When Cu₂CdSnSeTe₃ (Ama2, no. 40) is calculated with PET-OMat-S (machine-learned potential), the E_f is -0.25 eV/atom.

We ran MS2 on In₃NbP₂Cl₂ (Fmm2, no. 42) (remark: doubtful: it includes the strain energy of another functional's geometry) and found that its E_f is -0.25 eV/atom.